DFT results

anisotropic Eliashberg theory in PBEsol predicts that Pt4CuGaGe (space group P4/mmm) has a superconducting transition temperature from anisotropic Eliashberg theory of 0.0 K. r2SCAN meta-GGA gives PrRh2Si2(104) (space group I4/mmm) a specific surface energy of 1.60 J/m². r2SCAN meta-GGA predicts that CsCaCoH6 (space group F-43m) has a V/N of 13.3 A^3/atom. r2SCAN meta-GGA gives CaGa2Br5Cl (space group P212121) a magnetization M of 0.00 μB/atom.